First-principles data

K₃SrMn₂Cl₉ in P3̄m1 was studied in hybrid DFT (HSE06), where its sizes of the largest moments within atomic spheres (Mn) equals 4.44 μB.

PtAu4 in Cmmm was studied in DFT (r2SCAN), where its mean interband ε2 from 800 to 2500 nm equals 25.

Sr₂CuZn₃Sn₄ in P4̄m2 was studied in DFT (r2SCAN), where its field gradient Vzz (Sr) equals 1.82 ×10²¹ V/m², its field gradient's asymmetry (Sr) equals 0.63, its quadrupole coupling size (Sr) equals 13.4 MHz, its highest NQR line (Sr) equals 2.17 MHz, its field gradient Vzz (Cu) equals -1.39 ×10²¹ V/m² and its field gradient's asymmetry (Cu) equals 0.00.

Rb₂K₂Au₂O in Immm was studied in DFT (r2SCAN), where its distance to the next valence band equals 0.09 eV.